Simulation summary

| formula | case | functional | remark | 0 K dissociation energy [eV] |
|---|---|---|---|---|
| the gas-phase dissociation SbS2⁻ → SbS + S⁻ | - | ωB97M-V//ωB97X-D3(BJ) | not checked against measurements | 3.70 |
| the gas-phase dissociation VOF⁺ → VO⁺ + F | - | ωB97M-V//ωB97X-D3(BJ) | not checked against measurements | 4.11 |
| the gas-phase dissociation TeH(iPr)⁻ (in loosely held pieces) → Te(iPr)⁻ + H | - | ωB97M-V//ωB97X-D3(BJ) | not checked against measurements | 1.10 |
| reaction CF3OH⁺(g) → CF3(g) + OH⁺(g) | parent molecule: trifluoromethanol | ωB97M-V//ωB97X-D3(BJ) | not checked against measurements | 5.06 |
| gas-phase dissociation ReMe4⁻ → ReMe3⁻ + CH3 | - | ωB97M-V//ωB97X-D3(BJ) | not checked against measurements | 2.84 |
| the gas-phase dissociation Mg(OH)(OtBu)⁻ → Mg(OH)⁻ + OtBu | - | ωB97M-V//ωB97X-D3(BJ) | not checked against measurements | 3.27 |
| gas-phase dissociation Hf(CF3)(OMe)3⁻ → Hf(OMe)3⁻ + CF3 | - | ωB97M-V//ωB97X-D3(BJ) | not checked against measurements; the ion is at best metastable; a dipole-bound anion wouldn't show in this basis | 3.29 |
| gas-phase dissociation ZnEt(NEtMe)⁻ → Zn(NEtMe) + C2H5⁻ | - | ωB97M-V//ωB97X-D3(BJ) | not checked against measurements; the ion is at best metastable | 2.90 |
| the gas-phase dissociation HfCpMe2⁻ → HfCpMe + CH3⁻ | - | ωB97M-V//ωB97X-D3(BJ) | not checked against measurements; spin-contaminated | 3.29 |
| gas-phase dissociation dmae⁺ (rearranged) → CH2NMe2 + HCHO⁺ | parent molecule: 2-dimethylaminoethoxyl radical | ωB97M-V//ωB97X-D3(BJ) | not checked against measurements | 6.08 |
| gas-phase dissociation InHEt2⁺ → InEt2⁺ + H | - | ωB97M-V//ωB97X-D3(BJ) | not checked against measurements | 0.92 |
| the gas-phase dissociation SiF4(NH3)⁺ (in loosely held pieces) → SiF4 + NH3⁺ | - | ωB97M-V//ωB97X-D3(BJ) | not checked against measurements | 0.34 |
| the gas-phase dissociation ZnH(OEt)⁻ → ZnH⁻ + OEt | - | ωB97M-V//ωB97X-D3(BJ) | not checked against measurements; a structure keeps a stray imaginary mode; the ion is at best metastable | 2.73 |
| the gas-phase dissociation SiCl3(SH)⁺ → SiCl3⁺ + SH | - | ωB97M-V//ωB97X-D3(BJ) | not checked against measurements | 1.61 |
| gas-phase dissociation Ta(O)Me3⁻ → Ta(O)Me2 + CH3⁻ | - | ωB97M-V//ωB97X-D3(BJ) | not checked against measurements | 3.71 |
| gas-phase dissociation BCl(OEt)⁺ → BCl⁺ + OEt | - | ωB97M-V//ωB97X-D3(BJ) | not checked against measurements; a structure keeps a stray imaginary mode | 7.66 |
| the gas-phase dissociation Mo(C4H6)(CO)⁺ → Mo(C4H6) + CO⁺ | ligand: butadiene | ωB97M-V//ωB97X-D3(BJ) | not checked against measurements; a ground state's spin is unsure | 9.62 |
| the gas-phase dissociation SiFClI2⁺ → SiClI2⁺ + F | - | ωB97M-V//ωB97X-D3(BJ) | not checked against measurements | 4.07 |
| gas-phase dissociation HfF4(NH3)⁺ (in loosely held pieces) → HfF4⁺ + NH3 | - | ωB97M-V//ωB97X-D3(BJ) | not checked against measurements | 4.52 |
| gas-phase dissociation 4-CF3C6H4NH2⁺ → C7H6F2N (SMILES Nc1ccc([C](F)F)cc1) + F⁺ | parent molecule: 4-(trifluoromethyl)aniline | ωB97M-V//ωB97X-D3(BJ) | not checked against measurements | 14.54 |
| gas-phase dissociation NMe2Pr⁺ → CH3NCH2CH2CH3⁺ (rearranged) + CH3 | parent molecule: N,N-dimethylpropylamine | ωB97M-V//ωB97X-D3(BJ) | not checked against measurements | 0.80 |
| the gas-phase dissociation n-C3F7OCH3⁻ (in loosely held pieces) → CF3CF2CF2OCH2⁻ + H | parent molecule: heptafluoropropyl methyl ether | ωB97M-V//ωB97X-D3(BJ) | not checked against measurements | 3.88 |
| gas-phase dissociation GaCl2(NHtBu)⁺ → GaCl2 + NHtBu⁺ (rearranged) | - | ωB97M-V//ωB97X-D3(BJ) | not checked against measurements; the ion is at best metastable | -0.29 |
| gas-phase dissociation [(GaF3)2]⁺ → GaF3⁺ + GaF3 | - | ωB97M-V//ωB97X-D3(BJ) | not checked against measurements | 2.43 |
| gas-phase dissociation Ge(OH)(OtBu)⁻ → Ge(OtBu)⁻ + OH | - | ωB97M-V//ωB97X-D3(BJ) | not checked against measurements | 4.02 |
| RuF2⁺ formation via neutral loss of CO from RuF2(CO)⁺ in the gas phase | - | ωB97M-V//ωB97X-D3(BJ) | not checked against measurements | 1.91 |
| dissociation of PtO(OH)⁻ into Pt(OH)⁻ and O in the gas phase | - | ωB97M-V//ωB97X-D3(BJ) | not checked against measurements | 5.29 |
| the gas-phase dissociation GeHF2⁻ → GeHF⁻ + F | - | ωB97M-V//ωB97X-D3(BJ) | not checked against measurements | 5.53 |
| gas-phase fragmentation of the SrH anion to H⁻ and neutral Sr | - | ωB97M-V//ωB97X-D3(BJ) | not checked against measurements | 1.73 |
| gas-phase dissociation CH2NHMe⁻ → NHMe⁻ + CH2 | parent molecule: methylaminomethyl radical | ωB97M-V//ωB97X-D3(BJ) | not checked against measurements; more diffuse functions might bind the anion more; the ion is at best metastable | 3.37 |
| the gas-phase dissociation ReI5⁻ → ReI4 + I⁻ | - | ωB97M-V//ωB97X-D3(BJ) | not checked against measurements; far from the other functionals | 2.37 |
| the gas-phase dissociation GaMe(OSiMe3)⁻ → GaMe + OSiMe3⁻ | - | ωB97M-V//ωB97X-D3(BJ) | not checked against measurements | 1.74 |